Calculated properties

In the lab, Ta (Im-3m) shows a C44 of 82 GPa (bcc, 300 K, adiabatic), a Poisson's ratio of 0.342 (bcc), a longitudinal speed of sound of 4159 m/s (293 K), a transverse speed of sound of 2.03 km/s and a Debye temperature of 230 K (approximate value). With DFT-PBEsol, we obtain for Ta (Im-3m) an elastic constant C44 of 77.15 GPa, a Poisson's ratio ν_H in the Hill approximation of 0.349, a polycrystalline longitudinal elastic wave velocity v_l of 4.225 km/s, a polycrystalline shear wave velocity of 2.036 km/s and a Debye temperature from elastic constants of 261.4 K.